* cubic tellurium(001) slab (Pm-3m), 9.7 Å thin film: PBEsol (remark: doubtful) density of states within about 0.2 eV of the Fermi level 0.719 states/eV per atom
* hexagonal ScMoC2(11-20) slab (P63/mmc), 7.8 Å thin film: HSE06 density of states within about 0.2 eV of the Fermi level 0.355 states/eV per atom
* hexagonal CaPdO3 (P6322): PBEsol shear modulus (Hill average) 46.19 GPa, Young's modulus (Hill average) 121.0 GPa, elastic constant C11 136.0 GPa, elastic constant C12 74.29 GPa, elastic constant C13 68.94 GPa, elastic constant C33 304.1 GPa
* monoclinic CsAgS3 (C2/c): HSE06 calculated widest gap near the Fermi level 2.390 eV, calculated gap between filled and empty levels 2.390 eV
* hexagonal Mg14YSn (P-6m2): revTPSS density of states within about 0.4 eV of the Fermi level 0.518 states/eV per atom
* tetragonal RbAuC2(110) slab (P4/mmm), 15.8 Å thin film: LDA electron affinity 2.80 eV
* trigonal In2TeSe (P-3m1), sheet, layer count 1: evGW0@r2SCAN calculated smallest direct gap 2.676 eV
* monoclinic Sc2IrNi2Pt (C2/m): PET-OMat-S (machine-learned potential) volume 15.4 Å³/atom
* rhombohedral ScGa2CrO6 (R3): mBJ largest spin moment on one atom 2.750 μB
* tetragonal Sc2RuNi(110) slab (P4/mmm), 11.2 Å thin film: r2SCAN calculated band gap 0.00 eV
* tetragonal Ta4Ir5 (I4/mmm), Cu_Ir defect (next to 6 Ir and 6 Ta), 1 in every 15 substituted: PBEsol substitution energy 1.63 eV
* β-molybdenum monoboride (Cmcm): r2SCAN+SOC density of states within about 0.2 eV of the Fermi level 0.420 states/eV per atom, mean Fermi velocity 6.042 10⁵ m/s